Simulation summary

Q: What does HSE06 give for Sc2NbZn in P4/mmm (on the lattice of Sc2ZrZn)?
A: The calculated energy gap is 0.00 eV.